Calculated properties

When Mo substituting for Fe in FePtNi2 (I-4m2) (20% Mo) is calculated with DFT (PBEsol), the density of states within about 0.4 eV of the Fermi level is 1.073 states/eV per atom, the spin polarisation near the Fermi level is -24.26 %, the net spin moment of the cell is 16.58 μB and the largest spin moment on one atom is 2.924 μB.
When Cl on the F site (site 2 of 3) in SbAuF6 (P-1) (1 in 24) is calculated with HSE03 (remark: doubtful: the cell isn't fully relaxed), the calculated widest gap near the Fermi level is 3.105 eV and the calculated gap between filled and empty levels is 3.105 eV.
When Mo on the Sc site in delafossite ScCuO2 (R-3m) (1 in 7) is calculated with r2SCAN meta-GGA, the lattice constant a is 3.219 Å, the lattice constant c is 17.14 Å, the mean distance from the doped site to its 6 nearest neighbours is 2.135 Å and the change in volume per atom is -0.028 %.
We ran r2SCAN meta-GGA on a neutral vanadium antisite on the Bi site (site 2 of 2) in Bi4V2O11 (P-1) (34-atom cell) (remark: doubtful: two programs disagree under PBEsol) and found that its largest spin moment on one atom is 1.573 μB.
When a neutral Se antisite on the Sn site in RaAg2SnSe4 (I222) (32-atom cell) is calculated with r2SCAN meta-GGA, the mean outward shift of the defect site's first shell of neighbours is 0.009 Å and the largest shift of a host atom is 0.031 Å.
When PdAuCuSn2 (P3m1) is calculated with AM05, the density of states within about 0.2 eV of the Fermi level is 0.324 states/eV per atom.
When Au on the Zn site (site 2 of 2) in wurtzite-derived Zn3WN4 (1 in 12) is calculated with HSE06 hybrid DFT, the lattice constant a is 6.529 Å, the lattice constant b is 5.698 Å, the lattice constant c is 5.377 Å, the mean distance from the doped site to its 4 nearest neighbours is 2.247 Å and the change in volume per atom is 1.691 %.
When the neutral Ta vacancy in TaRu2Rh (P4/mmm) (32-atom cell) is calculated with r2SCAN meta-GGA, the density of states within about 0.4 eV of the Fermi level is 1.011 states/eV per atom.
We ran PET-OMAD-S (machine-learned potential) on the neutral Ir vacancy in ZrTaIr2 (P4/mmm) (32-atom cell, from the pure elements) and found that its formation energy is 2.81 eV.
We ran r²SCAN+SOC on a PtCu2(001) slab (I41/amd) (22.3 Å film) and found that its work function is 5.25 eV.
We ran DFT (PBEsol) on the neutral Hf vacancy (site 2 of 2) in Hf2TiNbN4 (I-4m2) (32-atom cell, from the pure elements) (remark: doubtful) and found that its formation energy is 2.80 eV.
When Ti2GeN (R-3m) is calculated with DFT (PBEsol), the volume is 12.7 Å³ per atom.
We ran DFT (PBEsol) on the (100) surface of RbLiSe (P4/nmm) (20.5 Å film) and found that its calculated smallest direct gap is 2.224 eV.
We ran vdW-DF2 on a (101) film of NbIr (about 9 Å thick) and found that its density of states within about 0.2 eV of the Fermi level is 0.879 states/eV per atom.
When Al on the Ga site in AgZnGa (P3m1) (1 in 9) is calculated with r2SCAN meta-GGA, the substitution energy is -0.09 eV.
We ran r2SCAN meta-GGA on SrCaTe4 (P4/nbm) and found that its hole mass (harmonic mean over directions) is 0.341 m_e.